Calculated properties

Crystal & Space group & System & Method & Remark & Surface energy [J/m²] & expt. \\
\hline
KO$_3$Br(11-20) slab & R3m, rhombohedral & 14.8 Å thick layer & PBE+D4 & - & 0.24 & - \\
WMo$_2$(10-10) slab & P-3m1, trigonal & 15.3 Å thick layer & DFT-PBE & doubtful: it includes the strain energy of another functional's geometry & 2.99 & - \\
scheelite-type AgReO$_4$(0 0 1) slab & - & 5.8 Å thick layer & SevenNet-0+D3(BJ) (machine-learned potential) & - & 0.36 & - \\
ordered In$_{0.75}$Ga$_{0.25}$Te$_{0.5}$Se$_{0.5}$(1 0 0) slab & C2, monoclinic & 8.2 Å thick layer & MACE-MPA-0 (machine-learned potential) & - & 0.09 & - \\
CoCuSi$_4$(11-20) slab & R-3m, rhombohedral & 7.8 Å thick layer & DFT-r2SCAN & doubtful: it includes the strain energy of another functional's geometry & 1.27 & - \\
CuSe2 & Pnnm & (110) surface, 7.9 Å film & PET-MAD-S 1.6 (machine-learned potential) & - & 0.56 & - \\
ordered GaP$_{0.5}$As$_{0.5}$(11-20) slab & P3m1, trigonal & 3.9 Å thick layer & PET-MAD-S 1.6 (machine-learned potential) & - & 0.57 & - \\
FeB$_2$(1 0 0) slab & Pnma, orthorhombic & 11.9 Å thick layer & vdW-DF-cx & doubtful: it includes the strain energy of another functional's geometry & 3.33 & - \\
MgO & Fm-3m & (001) surface, 10.6 Å film & PBE+D3 & - & 1.29 & surface energy 1.15 J/m² ((001) face, extrapolated to 0 K) \\
CoFe & Pm-3m & (110) surface, 9.9 Å film & DFT-PBEsol & - & 2.61 & - \\
chalcopyrite MgSiN2 & I-42d & (110) surface, 9.8 Å film & PW91 & doubtful: it includes the strain energy of another functional's geometry & 2.02 & - \\
Al$_2$BN$_3$(1 0 0) slab & Cmc2$_1$, orthorhombic & 13.4 Å thick layer & DFT-PBE & - & 2.59 & - \\
ordered RbBr$_{0.5}$I$_{0.5}$(1 1 0) slab & P4/mmm, tetragonal & 14.2 Å thick layer & PBE+D4 & doubtful: it includes the strain energy of another functional's geometry & 0.12 & - \\
ordered PbS$_{0.5}$Se$_{0.5}$(11-20) slab & R-3m, rhombohedral & 8.5 Å thick layer & DFT-PBEsol & - & 0.35 & - \\
β-FeB & Pnma & (001) surface, 7.9 Å film & DFT-PBEsol & - & 3.30 & - \\
β-LiPb(1 1 0) slab & Pm-3m, cubic & 7.4 Å thick layer & DFT-PBE & doubtful: it includes the strain energy of another functional's geometry & 0.42 & - \\